Calculated properties

| compound | symmetry | system | functional | result | measured |
|---|---|---|---|---|---|
| YGaAlN3 | Cc | Sn substituting for Ga, 25% Sn | PBEsol | length of lattice vector a 10.37 angstrom; unit-cell edge length b 5.840 angstrom; length of lattice vector c 5.170 angstrom; avg. dopant–NN distance (4 neighbors) 2.058 angstrom; volume change per atom 2.509 % | - |
| Zn<sub>2</sub>SSe | #26 | - | PBEsol | length of lattice vector a 3.881 angstrom; unit-cell edge length b 6.723 angstrom; length of lattice vector c 6.373 angstrom; mass density 4.830 g cm⁻³; nearest-neighbor distance averaged over all atoms 2.352 angstrom; shortest interatomic distance 2.322 angstrom | - |
| 4Ha-NbSe<sub>2</sub> | - | - | PBE+D3(BJ) | length of lattice vector a 3.420 angstrom; length of lattice vector c 24.45 angstrom; mass density 6.730 g cm⁻³; nearest-neighbor distance averaged over all atoms 2.589 angstrom; average spacing between adjacent layers 6.112 angstrom | a = 3.44, c = 25.24 Å (4Ha), density = 6.28 g/cm³ (layered hexagonal) |
| Ta<sub>3</sub>TiC<sub>4</sub> | #47 | - | PBE | length of lattice vector a 3.144 angstrom; unit-cell edge length b 4.452 angstrom; length of lattice vector c 6.284 angstrom | - |